DFT results

Q: What does r2SCAN-D4//ωB97X-D3(BJ) give for the gas-phase electron-impact dissociative ionization e + C₂F₅CN → C₂F₅⁺ + CN + 2e (parent molecule: pentafluoropropionitrile)?
A: The thermodynamic threshold energy at 0 K is 13.82 eV.

Task: estimate the RPBE result for H solute at the Σ7(321)[1̄11] STGB of fcc Cu (areal solute density 1/0.96 nm⁻²) (remark: only its sign in r2SCAN was checked against measurements).
Answer: Δ(2γ_int) per solute atom in the Rice-Wang model, solute at its most stable site on either fracture surface (negative = embrittling) -0.51 eV

Q: What does r2SCAN on r2SCAN+rVV10 geometries give for a Si atom (in C4H12NSi; bonded to N and 2 C, and to O of the surface) of the adsorbed product of the step O-H* + SiMe2(NMe2)2 → O-SiMe2(NMe2)* + HNMe2 on α-cristobalite SiO₂(101) surface with 4.9 single silanol groups per nm² (surface coverage 0.61 nm⁻²) (remark: the product may have lower forms)?
A: The initial-state Bader charge of Si (no core hole) is 2.97 e, the Bader charge on core-ionised Si, counting the hole's positive charge is 2.46 e and the core-hole-induced increase in the adsorbate's Bader electron count (overestimates CT) is 0.21.

Task: estimate the RPBE//rev-vdW-DF2 result for the decomposition of adsorbed cyclo[CH₂CH₂CHCHCH] to adsorbed cyclopentadiene and an adsorbed hydrogen atom on the N/Ti-terminated (100) face of TiN.
Answer: ETS − EIS, with the adsorbed reactant as initial state 1.01 eV

Task: estimate the ωB97M-V//ωB97X-D3(BJ) result for the gas-phase ion-pair formation e⁻ + ZnEt2(NCMe) → ZnEt(NCMe)⁺ + C2H5⁻ + e⁻ (NCMe: acetonitrile) (remark: not checked against measurements).
Answer: thermodynamic threshold energy at 0 K 7.87 eV

Task: estimate the HSE result for a substitutional gold impurity at the germanium site in zinc-blende GeSi (remark: unreliable, as a larger cell changes the relaxation energy greatly).
Answer: average phonon energy ⟨ħω⟩ for electron trapping at a defect of charge 0 33 meV

Q: What does HSE06 on r2SCAN geometries give for an O atom (bonded to 3 In and 1 Zn; 2.86 Å from the defect) at an O vacancy holding one H (charge +1; as H on metal; the missing O was bonded to 1 In, 1 Ga and 2 Zn; nearest metals Ga at 1.9 Å, In at 2.3 Å, Zn at 2.6 Å, Zn at 3.1 Å and In at 3.6 Å) in InGaZnO₄ in the amorphous state (remark: such values missed their lab check; a learned potential made the glass; includes a lasting rearrangement of the glass; the sign means little, as η is near 1)?
A: The ¹⁷O NMR quadrupolar coupling parameter C_Q is 1.58 MHz.

Q: What does rev-vdW-DF2//r2SCAN+rVV10 give for a neutral As atom on Si's site in strained Si(001)-2x1:H (+1.5% in-plane, negative for compression) (slab model with a 2.44 nm² lateral cell) (remark: r2SCAN+rVV10 missed its lab check)?
A: The ΔE(9→top), negative when favorable is 0.28 eV, the segregation energy from layer 9 to layer 2, negative if favorable is -0.05 eV, the segregation energy to the 3rd atomic layer from the 9th, between the dimer rows (negative = energetically favored) is 0.08 eV, the E_seg, 9th → 3rd layer, under a dimer row (negative if favorable) is -0.09 eV, the ΔE(9→4) between dimer rows, negative when favorable is 0.08 eV and the E_seg, 9th → 4th layer, under a dimer row (negative if favorable) is 0.00 eV.

Q: What does transition-state theory on rev-vdW-DF2//r2SCAN+rVV10 give for the reaction O-[C3H9Si]* + MoF6 → O-MoF5* + [C3H9Si]F at a full inhibitor layer of (dimethylamino)trimethylsilane (bound by SiMe3(NMe2) + H* → SiC3H9* + C2H7N; 2.7 per nm²), less one molecule per cell, on OH-terminated amorphous Al₂O₃ (7.2 OH nm⁻²) (A = 1.11 nm², P = 10 Pa) (remark: not checked against measurements; an unconfirmed saddle; one patch of a glass that a learned potential made; the slab has a lower form; with estimated vibrations)?
A: The decadic logarithm of the rate coefficient in s⁻¹ for reaction out of the adsorbed state at 400 °C is 4.7.

Q: What does PBE0-D3(BJ)//ωB97X-D3(BJ) give for the gas-phase dissociation SiMe2(OSiMe3)2 → SiMe2(OSiMe3) + OSiMe3 (parent molecule: octamethyltrisiloxane) (remark: not checked against measurements)?
A: The 0 K bond dissociation energy is 5.80 eV.

Task: estimate the CCSD(T)//ωB97X-D3(BJ) result for the gas-phase electron-impact dissociative ionization e + ZnH(CF₃) → ZnH⁺ + CF₃ + 2e (remark: not checked against measurements).
Answer: thermodynamic threshold energy at 0 K 11.13 eV

Q: What does scalar-relativistic Hartree-Fock give for a pair of neutral Ti and Ni atoms in vacuum (lowest state found, E(AB) − E(A) − E(B)) (remark: not checked against measurements)?
A: The interatomic potential energy U(r) at r = 1.8 Å is 4.983 eV.

Q: What does r2SCAN+rVV10 give for a polar o-phase (Pca21) HfO₂ (111) film with 8 layers of metal ions and vacuum on both sides (unpassivated film, lattice optimized in the film plane, pre-relaxation areas, c is the polar axis) (remark: not checked against measurements)?
A: The average bond length of 2-fold coordinated O at the negative polar surface is 1.98 Å, the average net Bader charge of O with 2 cation neighbors at the P− surface is -1.25 e, the average bond length of 3-fold coordinated O at the negative polar surface is 2.12 Å, the average net Bader charge of O with 3 cation neighbors at the P− surface is -1.33 e, the average bond length of 4-fold coordinated O at the negative polar surface is 2.18 Å and the average net Bader charge of O with 4 cation neighbors at the P− surface is -1.33 e.

Q: What does r2SCAN on HSE06 geometries give for N on O's site in rutile SnO2 (P42/mnm) (charge 0, spin 1/2, about C2v symmetry, nucleus: O with 3 Sn at 2.06 to 2.07 Å, 2.93 Å from the atom with the most spin, mean of 4 alike, the lower in isotropic coupling's size of 2 such) (remark: in a test radical the isotropic part was over 25% off the all-electron value)?
A: The Fermi contact hyperfine coupling a_iso of ¹⁷O is -0.33 MHz and the ¹⁷O anisotropic hfi parameter (A∥ − a)/2 is -1.88 MHz.

Q: What does r2SCAN on r2SCAN+rVV10 geometries give for a C atom (in CH3; bonded to 3 H, and to 3 Ru of the surface) of reacted AlMe3 (split into C2H6Al (on O and Ru) and CH3 (on Ru)) on Ru(0001), with a quarter layer of O in hcp hollows (2×2) (coverage 0.99 per nm²) (remark: other products may be lower)?
A: The initial-state Bader charge of C (no core hole) is -0.38 e, the Bader charge on core-ionised C, counting the hole's positive charge is -1.16 e and the core-hole-induced increase in the adsorbate's Bader electron count (overestimates CT) is 0.71.

Q: What does rev-vdW-DF2//r2SCAN+rVV10 give for the etch step (*Si)Si(OH)3 + H2O(g) + NH3(g) → *SiH + NH3(g) + Si(OH)4(g) (H2O breaking the last Si-Si back bond, with NH3 as the proton's relay; once the site has reacted with 2 H2O) on Si(111) surface with each topmost Si atom bonded to one H atom (simulation box with 1.15 nm² in-plane area) (remark: not checked against measurements; may include the relief of strain in an etched pit)?
A: The ΔE (separated reactants → separated products) is -1.20 eV, the relative energy of the adsorbed product state (separated reactants = 0) is -1.78 eV and the total desorption energy of the two gaseous products is 0.58 eV.

Task: estimate the harmonic transition-state theory on optB88-vdW//rev-vdW-DF2 result for Ti(CH₃)₂* dissociation to Ti(CH₃)* and CH₃* on the silicon-terminated (021) surface of C49-phase TiSi₂ (a < c < b setting) (remark: the same calculation in rev-vdW-DF2 missed its lab check on barriers; the path may not begin at the reactant's pose; DFT didn't follow the whole path).
Answer: log₁₀(k_−1/s⁻¹), reverse step, per site with θ = 1 for each reacting adsorbate, T = 300 °C 6.7

Q: What does r²SCAN give for BaSn (Cmcm) (r2SCAN structure, axes c < a < b)?
A: The Sharvin conductance per unit area through the (111) plane is 0.109 ×10¹⁵ S/m².

Q: What does PBE0-D3(BJ) give for the gas-phase reaction Al(CH3)2I → Al(CH2)I + CH4 (remark: not checked against measurements)?
A: The 298 K enthalpy of reaction is 286.6 kJ mol⁻¹ and the entropy of reaction at 298 K and 1 bar is 127 J/(mol K).

Q: What does B2GP-PLYP-D3(BJ)//ωB97X-D3(BJ) give for the gas-phase dissociative ionization e⁻ + Ti(NH2)2(NMe2) → Ti(NH2)(NMe2)⁺ + NH2 + 2 e⁻ (remark: not checked against measurements)?
A: The thermodynamic threshold energy at 0 K is 10.08 eV.

Q: What does transition-state theory on ωB97M-V//r2SCAN+rVV10 with a CCSD(T) cluster correction give for the reaction N-Zr(C5H5)(NMe2)2* + NH3 → N-Zr(C5H5)(NH2)(NMe2)* + HNMe2 (co-reactant's ligand exchange; following N-H* + ZrCp(NMe2)3 → N-Zr(C5H5)(NMe2)2* + HNMe2; the grafted Zr is bonded to one NH of the surface) on β-Si₃N₄(0001) terminated with 6.0 NH₂ and 6.0 NH groups per nm² (slab model with a 1.50 nm² lateral cell) (remark: r2SCAN+rVV10 missed its lab check on barriers)?
A: The log10 k (s⁻¹) for barrier crossing from the adsorbed state, 300 °C is 7.2 and the log10 k (s⁻¹) for barrier crossing from the adsorbed state, 400 °C is 8.1.

Q: What does rev-vdW-DF2 on r2SCAN+rVV10 geometries give for the reaction Si-C + H2O → Si-OH + H-C of one molecule with one Si-C bond in hydrogenated amorphous silicon carbide (SiC:H) with 42% H (modelled as Si40C44H60) (mean over 3 typical bonds) (remark: barely checked against measurements; the glass is a bond-switching model; probably about 0.2 eV too low, to judge by coupled cluster on molecules)?
A: The transition-state energy relative to the gas-phase molecule and pristine glass is 2.53 eV and the ΔE‡ relative to the molecule's lowest minimum beside the bond is 2.76 eV.

Q: What does r2SCAN on HSE06 geometries give for a substitutional carbon impurity at the boron site in hexagonal BN (experimental lattice constants, 0 charge state, S = 1/2, approximate C_3v symmetry)?
A: The integrated spin density summed over all B sites is 0.30 electrons, the integrated spin density summed over all C sites is 0.57 electrons and the integrated spin density summed over all N sites is 0.13 electrons.

Q: What does PBE0-D3(BJ)//ωB97X-D3(BJ) give for the gas-phase dissociative electron attachment e⁻ + Si(NMe2)3(OEt) → Si(NMe2)3⁻ + OEt (remark: not checked against measurements; a structure keeps a stray imaginary mode)?
A: The thermodynamic threshold energy at 0 K is 3.96 eV.

Task: estimate the r2SCAN-D4//PBE0-D3(BJ) result for the gas-phase reaction Ir(iPr-amd)(cod) → Ir(cod) + iPr-amd (cod: 1,5-cyclooctadiene, iPr-amd: N,N'-diisopropylacetamidinato) (remark: not checked against measurements).
Answer: bond-breaking enthalpy at 298 K 448.5 kJ mol⁻¹

Q: What does LC-ωPBE-D3(BJ)/SMD//B3LYP-D4 with no outer waters give for the aqueous conversion of [Cu(NH2OH)(H2O)5]²⁺ (octahedral, doublet, ligand bound by 1 amine N, protonated at O on N) to [Cu(NH2OH)(H2O)4]²⁺ (square pyramidal, doublet, ligand bound by 1 amine N, protonated at O on N) (balanced by liquid water; ligand, in any protonation state: hydroxylamine) (remark: not checked against measurements)?
A: The standard Gibbs energy difference (products − reactants) at 25 °C is 3.1 kJ mol⁻¹.

Q: What does LAK on r2SCAN geometries give for an O atom (bonded to 2 In and 1 Ga; 3.98 Å from the defect) at interstitial H (charge +1; as a hydroxyl; nearest metals Ga at 2.5 Å, Ga at 2.6 Å, In at 2.7 Å, In at 3.0 Å and In at 3.0 Å) in amorphous ternary oxide containing indium and gallium in a mole ratio of 1 to 1 (remark: such values missed their lab check; a learned potential made the glass)?
A: The ¹⁷O NMR quadrupolar coupling parameter C_Q is 4.37 MHz.

Q: What does CCSD(T)//ωB97X-D3(BJ) give for the gas-phase dipolar dissociation e⁻ + Mn(OAc) → Mn⁺ + OAc⁻ + e⁻ (remark: not checked against measurements)?
A: The thermodynamic threshold energy at 0 K is 7.98 eV.

Q: What does LDA on r2SCAN+rVV10 geometries give for a short-circuited Al(111)/wurtzite Al₀.₆₇Sc₀.₃₃N(0001)/Al(111) capacitor (8 cation planes thick, ordered alloy with zigzag chains of the rarer cation, fcc Al strained to fit the film, abrupt single-domain model, with 1/3 F added for each outermost cation at its top interface, polarized away from the top interface) (remark: not checked against measurements; an electrode reconstructed; an electrode reconstructed in the reference capacitor)?
A: The top-interface n-type SBH change from its stoichiometric value is 0.61 eV.

Q: What does optB88-vdW//rev-vdW-DF2 give for the dissociation of adsorbed CH₂NC(CH₃)NC into adsorbed CHNC(CH₃)NC and H on Co(0001) (remark: not checked against measurements)?
A: The ΔE of reaction with adsorbates at infinite separation is -0.21 eV.

Task: estimate the PBE0-D3(BJ)//ωB97X-D3(BJ) result for H⁻ production by DEA to gas-phase ScH₂(NH₂) with ScH(NH₂) as the neutral fragment (remark: not checked against measurements).
Answer: thermodynamic threshold energy at 0 K 2.39 eV

Task: estimate the HSE result for Au₃Ca₅ (I4/mcm) (r2SCAN lattice parameters and atomic positions).
Answer: ⟨vF⟩ 5.24 ×10⁵ m/s